DFT results

compound & case & theory & d$_{NN}$(Ti–O) at q = +1 [Å] & Ti displacement from the ideal lattice site, charge state +1 [Å] & d$_{NN}$(Ti–O) at q = 0 [Å] & Ti displacement from the ideal lattice site, charge state 0 [Å] & d$_{NN}$(Ti–O) at q = -1 [Å] & Ti displacement from the ideal lattice site, charge state -1 [Å] \\
\hline
rhombohedral AlLaO$_{3}$ & Ti$_{\mathrm{Al}}$ center & hybrid DFT (HSE06) & 1.93 & 0.00 & 1.97 & 0.00 & 2.03 & 0.00 \\